{"compound": "Co4ZnIn3", "space_group": "#123", "method": "r²SCAN", "lattice constant a [Å]": 3.038, "lattice constant c [Å]": 12.01, "density [g/cm³]": 9.667, "mean distance to the nearest neighbour [Å]": 2.601}
{"compound": "CdZn4S2Se3", "space_group": "Imm2", "method": "PET-OMAD-S (machine-learned potential)", "volume [Å³/atom]": 22.1}
{"compound": "Hf2MnCo3", "space_group": "#166", "system": "-1.5% biaxial strain in (0001), no Poisson relaxation", "method": "LDA", "magnetic moment [μB/atom]": 0.26}
{"compound": "GePbC2", "space_group": "#156", "system": "external pressure of 4 GPa", "method": "revTPSS", "density of states within about 0.4 eV of the Fermi level [states/eV per atom]": 0.119}
{"compound": "SnSi5N8", "space_group": "#6", "method": "PET-OMat-S (machine-learned potential)", "bulk modulus [GPa]": 176}
{"compound": "NiAg2In3", "space_group": "P3m1", "method": "SCAN", "density of states within about 0.2 eV of the Fermi level [states/eV per atom]": 0.381}
{"compound": "Zr4Fe2IrRh", "space_group": "#123", "method": "PET-OMat-S (machine-learned potential)", "formation energy [eV/atom]": -0.52}
{"compound": "hexagonal Sb2Te", "space_group": "P-3m1", "system": "+3% uniaxial strain along [11-20], other dimensions held", "method": "r²SCAN", "density of states within about 0.2 eV of the Fermi level [states/eV per atom]": 0.065}
{"compound": "NaSr3Pd", "space_group": "I4mm", "method": "r2SCAN+SOC", "volume [Å³/atom]": 43.7}
{"compound": "Ga2Sn4BiAs", "space_group": "#1", "method": "r²SCAN", "calculated band gap [eV]": 0.00}
{"compound": "BaCuSO", "space_group": "#47", "system": "under uniaxial strain of -1.5% in the [001] direction", "method": "r2SCAN+D3(BJ)-ATM", "volume [Å³/atom]": 19.9}
{"compound": "Ti3Cu4", "space_group": "I4/mmm", "system": "+1.5% uniaxial strain along [110]", "method": "PET-OMat-S (machine-learned potential)", "energy relative to the unstrained cell [meV/atom]": 1.818, "uniaxial stress, positive in tension [GPa]": 2.842}